First-principles data

* Ca3In2O6 (Pmc21, orthorhombic): HSE06 theoretical least direct gap 3.84 eV, density 5.07 g/cm³, energy above competing phases 32 meV/atom
* BaPbI4 (C2/m, monoclinic): HSE06 theoretical least direct gap 3.55 eV
* Rb2TiTe3O12 (R-3m, rhombohedral): HSE06 theoretical least direct gap 3.71 eV, theoretical band gap with spin-orbit coupling 3.42 eV
* Mg2GaSbN4 (Pmn21, orthorhombic): HSE06 theoretical least direct gap 2.70 eV, theoretical band gap with spin-orbit coupling 2.69 eV, density 4.81 g/cm³, energy above competing phases 30 meV/atom